First-principles data

crystal, space group, method, valence-band spin-splitting energy [meV], spin-splitting coefficient αVB [eV Å], spin splitting ΔCB [meV], spin-splitting coefficient α for conduction electrons [eV Å]
AgZnF5, P-1, r²SCAN + SOC, 0.00, 0.00, 0.00, 0.00